- Mg2HfPd3 (space group P4/mmm): DFT (r2SCAN) plasma frequency 5.97 eV, rms Fermi velocity 6.98 ×10⁵ m/s, resistivity times mean free path 10.0 ×10⁻¹⁶ Ω m², lowest plasma frequency 5.78 eV, highest plasma frequency 6.34 eV, resistivity times mean free path along best axis 8.48 ×10⁻¹⁶ Ω m²
- Sc2Ga2Sn (space group P4/mbm): DFT (r2SCAN) plasma frequency 3.07 eV, rms Fermi velocity 4.45 ×10⁵ m/s, resistivity times mean free path 25.3 ×10⁻¹⁶ Ω m², lowest plasma frequency 3.02 eV, highest plasma frequency 3.10 eV, resistivity times mean free path along best axis 22.3 ×10⁻¹⁶ Ω m²
- La2RhPt3Al4 (space group P-4m2): DFT (r2SCAN) plasma frequency 3.76 eV, rms Fermi velocity 4.12 ×10⁵ m/s, resistivity times mean free path 15.5 ×10⁻¹⁶ Ω m², lowest plasma frequency 2.72 eV, highest plasma frequency 4.19 eV, resistivity times mean free path along best axis 12.5 ×10⁻¹⁶ Ω m²
- CaMg2 (space group Fd-3m): DFT (r2SCAN) plasma frequency 5.11 eV, rms Fermi velocity 6.54 ×10⁵ m/s, resistivity times mean free path 13.6 ×10⁻¹⁶ Ω m²
- Ca2Ni2P (space group C2/c): DFT (r2SCAN) plasma frequency 2.56 eV, rms Fermi velocity 2.93 ×10⁵ m/s, resistivity times mean free path 24.5 ×10⁻¹⁶ Ω m², lowest plasma frequency 1.28 eV, highest plasma frequency 4.04 eV, resistivity times mean free path along best axis 10.5 ×10⁻¹⁶ Ω m²
- RuPdZnGa (space group Pmmm): DFT (r2SCAN) plasma frequency 5.12 eV, rms Fermi velocity 6.39 ×10⁵ m/s, resistivity times mean free path 13.0 ×10⁻¹⁶ Ω m², lowest plasma frequency 4.07 eV, highest plasma frequency 5.91 eV, resistivity times mean free path along best axis 10.6 ×10⁻¹⁶ Ω m²
- TaNb6Sn (space group Pm-3): DFT (r2SCAN) plasma frequency 2.72 eV, rms Fermi velocity 2.44 ×10⁵ m/s, resistivity times mean free path 17.5 ×10⁻¹⁶ Ω m²
- Mg5Ag2 (space group C2/c): DFT (r2SCAN) plasma frequency 6.15 eV, rms Fermi velocity 9.77 ×10⁵ m/s, resistivity times mean free path 13.6 ×10⁻¹⁶ Ω m², lowest plasma frequency 5.83 eV, highest plasma frequency 6.53 eV, resistivity times mean free path along best axis 12.4 ×10⁻¹⁶ Ω m²